crystal & space group & functional & electron-phonon resistivity at 300 K [μΩ cm] \\
\hline
Ta2WMoC2 & Pm & r²SCAN & 15 \\